Simulation summary

Formula	Space group	Case	Theory	V/N [Å³ per atom]
CdCu3O4	Cm	-	PET-OMat-S (machine-learned potential)	12.7
CuPt-ordered InGaP2	-	+3% biaxial strain in the (0001) plane	PBEsol	23.7